r2SCAN run on Ag8Te2S (C2/m) finished: Ag–S nearest-neighbor distance = 2.71 angstrom, Ag–Ag nearest-neighbor distance = 2.79 angstrom, Ag–Te nearest-neighbor distance = 2.84 angstrom
r2SCAN run on O6PtSnSr2 (P21/c, No. 14) finished: r2SCAN gap without SOC = 1.17 eV